Calculated properties

crystal & system & method & remark & result \\
\hline
amorphous In-Ga-O with In:Ga = 1:1 & 13 O atoms (those within 4 Å of the defect) at an O vacancy holding one H (charge -1; as H on metal; the missing O was bonded to 2 In and 2 Ga; nearest metals Ga at 1.9 Å, In at 2.1 Å, In at 2.2 Å, Ga at 2.3 Å and Ga at 3.6 Å) & r²SCAN & not checked against measurements; a learned potential made the glass; metals trap two of the electrons, and in HSE06 such forms are almost never as stable as charge +1; without the cell's charged background, about 0.2 eV higher per unit of positive charge & average O 1s XPS binding-energy shift (initial-state approximation, referenced to the same atoms without the defect) -0.02 eV \\
amorphous oxide with a metal composition of In:Ga:Zn = 2:1:3 & In atom (neighbours O at 2.18, 2.20, 2.21, 2.23 and 2.33 Å; H at 1.89 Å; nearest metal Zn at 2.99 Å; 1.89 Å from the defect) at an O vacancy holding one H (charge +1; as H on metal; the missing O was bonded to 3 In; nearest metals In at 2.1 Å, In at 2.2 Å, In at 2.6 Å, Ga at 2.7 Å and Ga at 3.2 Å) & LAK on r2SCAN geometries & such values missed their lab check, which had only other elements; a learned potential made the glass & ¹¹⁵In quadrupolar coupling constant C_Q 154 MHz; EFG asymmetry parameter η 0.62 \\
TiO2(001) (anatase, hydroxylated, terminal OH at 4.7 nm⁻²) & Cl atom (bonded to 2 F, and to O of the surface) of intact adsorbed ClF3, coverage 0.78 × 10¹⁴ cm⁻² & r2SCAN ΔSCF on r2SCAN+rVV10 geometries & its lab check passed, but had no case like this; the real surface's full reconstruction is left out; partly dissociated, with a bond stretched by over 18%; less sure, as electrons probably drifted into a level that the hole pulls down; functionals disagree widely & Cl 2p3/2 BE (vs. E_vac of the adsorbate-free surface, one-point calibration to experiment) 208.83 eV \\
CH2CHC* dissociating to CHCHC* + H* on Al/Cu-terminated θ-CuAl2(101) & - & rev-vdW-DF2 & the surface itself rearranges & breaking C-H bond distance at the TS 1.55 Å; transition-state imaginary-mode wavenumber with immobile slab atoms, sign dropped 1179 cm^-1; net Bader charge of the adsorbate at the transition state -2.61 e; zero-point energy correction to the forward activation energy -0.19 eV \\
vapor-phase oxidative addition (OA) step RhCl3 + SiHCl3 → RhH(SiCl3)Cl3 & - & ωB97X-D3(BJ) & a ground state's spin is unsure & Hirshfeld charge q_Rh in reactant 1 0.47 e \\
otherwise clean Si(001)-(2×1) surface whose top layer is Ge & reaction Ga(C2H5)2* → GaC2H5* + H* + C2H4(g) (β-hydride elimination; the group's β H atom goes to a surface Ge atom that is three or more bonds from its site) at the two atoms of one dimer (Ge-Ga(C2H5)2 and Ge-H), periodic cell with a 2.36 nm² cross section & r2SCAN+rVV10 & the surface rearranged as it relaxed & outward dipole moment of the cell at the transition state relative to the unreacted surface 0.21 e Å; net charge on the reacting Ge atom from Hirshfeld population analysis of the transition state 0.06 e; net charge on the reacting Ga atom from Hirshfeld population analysis of the transition state 0.27 e; net charge on the reacting H atom from Hirshfeld population analysis of the transition state -0.04 e; post-step minus pre-step surface dipole moment per cell (outward positive, any released gas excluded) -0.06 e Å \\
acid hydrolysis of the Si–Ge bond in the SiGe cluster model Si(GeH3)2(OH)-GeH3 by aqueous H3O⁺ & 3 additional explicit water molecules, 1 M etchant, direct pathway without adduct formation & LC-ωPBE-D3(BJ)/SMD//B3LYP-D4 & this method missed its lab check; probably too high, as the hydronium must stay beside the bond & relative Gibbs energy of the pre-reactive complex (25 °C, separated reactants as zero) 30.5 kJ mol⁻¹; Gibbs free energy of the first transition state (Si–O formation, Si–Ge cleavage and H transfer) relative to the separated reactants at 25 °C 156.0 kJ mol⁻¹; intermediate free energy referenced to the free reactants (bond broken, entering group bonded to the centre, 25 °C) 136.4 kJ mol⁻¹; Gibbs free energy of TS2 (3 H transfers) relative to the separated reactants at 25 °C 138.7 kJ mol⁻¹; product-complex free energy at 25 °C, referenced to the free reactants -31.5 kJ mol⁻¹ \\
A-lanthana & substitutional Sb on the La site (SbLa), net magnetization 1 μB (q = +1), 0 μB (q = 0) & r²SCAN & one charge is never the lowest (negative U) & ΔQ (+1/0) 2.44 amu^½ Å; largest atom displacement on changing charge state, +1/0 0.13 Å \\